First-principles data

[optB88-vdW//r²SCAN+rVV10] amorphous SiO2 with 4.1 OH per nm², dimethylbis(methylcyclopentadienyl)hafnium adsorbed on a full inhibitor layer of (dimethylamino)trimethylsilane (bound by SiMe3(NMe2) + H* → SiC3H9* + C2H7N; 2.8 per nm²), less one molecule per cell,, 1.45 nm² cell (remark: not checked against measurements; one patch of a glass that a learned potential made; the slab has a lower form): molecular adsorption energy (negative if bound) = -1.13 eV